Q: What does r²SCAN+SOC give for AuSbS2 (space group C2/c)?
A: The magnitude of the valence-band spin splitting is 0.00 meV, the VB spin-splitting coefficient α is 0.00 eV Å, the conduction-electron spin splitting is 0.00 meV and the coefficient α of the linear-in-k spin splitting in the conduction band is 0.00 eV Å.

Q: What does DFT-HSE06 give for CsNaMoS4 (space group No. 11)?
A: The theoretical band gap is 2.2 eV.

Task: estimate the DFT-r2SCAN result for VIr5 (space group No. 65).
Answer: bulk modulus 355 GPa

Q: What does r²SCAN+U give for Ca2BiMnO6 (space group No. 11)?
A: The second-order elastic constant C44 is 80.5 GPa, the second-order elastic constant C55 is 54.5 GPa, the second-order elastic constant C66 is 63.6 GPa, the second-order elastic constant C15 is 28.9 GPa, the second-order elastic constant C25 is -3.0 GPa and the second-order elastic constant C35 is 23.5 GPa.

Q: What does DFT-r2SCAN give for Cu3Zn4Al (space group No. 12)?
A: The cell volume per atom is 13 Å^3/atom.

Q: What does DFT-r2SCAN give for Sr2LaPaO6 (space group No. 14)?
A: The valence-band hole effective mass at an angle of 2° to a is 2.0 m₀, the hole effective mass along the b axis is 2.2 m₀ and the hole effective mass mh* at 2° from the (001) normal is 6.9 m₀.

Q: What does r²SCAN shifted to the HSE06 gap give for NaLiU2S5 (space group No. 87)?
A: The theoretical absorption edge offset above Eg is 0.11 eV, the threshold energy for direct absorption of 10 per micrometer is 2.18 eV, the linear absorption coefficient (direct transitions, 589 nm) is 4.8 per μm and the limiting efficiency of a 0.5-micrometre-thick solar cell based on the direct absorption spectrum is 22.5 %.

Task: estimate the r²SCAN+rVV10 result for C8H24F6N2Tc (space group No. 148).
Answer: magnetisation μ0M 0.10 T

Q: What does DFT-r2SCAN give for VFeCoSn (space group No. 216)?
A: The reflectance dip wavelength is 560 nm and the reflectance at the dip is 51 %.

Q: What does DFT-r2SCAN give for CsRe(H3PO4)(HPO4)2 (space group No. 2)?
A: The E_f is -1.8 eV per atom.

Task: estimate the r²SCAN shifted to the HSE06 gap+SOC result for FrAuPo (space group No. 51).
Answer: refractive index along the a axis at 589 nm 3.72, n (E ∥ b, λ = 589 nm) 2.40 and index of refraction for c-polarized light (589 nm) 4.17

Task: estimate the DFT-r2SCAN result for Mg13In3 (space group No. 38).
Answer: bulk modulus 42 GPa

Task: estimate the DFT-r2SCAN result for CrCo2Ir (space group No. 63).
Answer: magnitude of ms(Cr) with SOC 2.67 μ_B, magnitude of ms(Co) with SOC 1.75 μ_B, magnitude of ms(Ir) with SOC 0.53 μ_B and total spin magnetic moment with spin-orbit coupling 0.95 μB per formula unit

Q: What does DFT-r2SCAN give for RuP3O9 (space group No. 15)?
A: The maximum spin moment within an atomic sphere is 0.62 μ_B and the ΔE (lowest non-altermagnetic order minus lowest altermagnetic order) is -1.3 meV per magnetic atom.

Task: estimate the DFT-r2SCAN result for Ba2AuScO6 (space group No. 225).
Answer: modulus of elasticity in shear 89.4 GPa, Young's modulus of elasticity 224 GPa, Poisson's ratio 0.25, D_calc 7.41 g cm⁻³, modulus of hydrostatic compression 151 GPa and AU 0.01

Q: What does DFT-r2SCAN give for In12GeBi3 (space group No. 123)?
A: The NN In–Ge separation is 3.17 Å, the In–In nearest-neighbor distance is 3.17 Å and the NN In–Bi separation is 3.34 Å.

Task: estimate the DFT-r2SCAN result for CeMoN3 (space group No. 62).
Answer: mean atoms-in-molecules (AIM) basin volume for Ce 15.8 Å³, mean atoms-in-molecules (AIM) basin volume for Mo 9.5 Å³ and mean atoms-in-molecules (AIM) basin volume for N 11.7 Å³

Q: What does r²SCAN+rVV10 give for CsKPaCl6 (space group P-31c)?
A: The valence-band separation Ev1 − Ev2 within the VBM spin channel is 0.00 eV and the energy offset to the valence-band maximum of the other spin channel is 3.00 eV.

Task: estimate the DFT-r2SCAN result for CrAuSn4 (space group No. 124).
Answer: bare plasma frequency ωpl 3.33 eV, RMS Fermi velocity 4.92 ×10⁵ m/s, ρλ 23.2 ×10⁻¹⁶ Ω m², smallest intraband plasma frequency 3.07 eV, maximum Drude plasma frequency 3.79 eV and ρλ product along the best axis 18.3 ×10⁻¹⁶ Ω m²

Q: What does DFT-HSE06 give for Ra2GdMoO6 (space group I4/mmm)?
A: The theoretical direct band gap is 1.17 eV.

Q: What does DFT-r2SCAN give for Fe3Ta2Se8 (space group Pbam)?
A: The magnetisation μ0M is 0.25 T and the spin polarization ratio at the Fermi level is -20 %.

Task: estimate the r²SCAN+U result for CrTiVO6 (space group P42nm).
Answer: cell volume per atom 10 Å^3/atom

Task: estimate the DFT-r2SCAN result for Cs3CaSn2F9 (space group No. 164).
Answer: E_f -3.0 eV per atom

Task: estimate the DFT-r2SCAN result for TiO2 (space group Pnma).
Answer: mean atoms-in-molecules (AIM) basin volume for Ti 6.9 Å³ and mean atoms-in-molecules (AIM) basin volume for O 12.8 Å³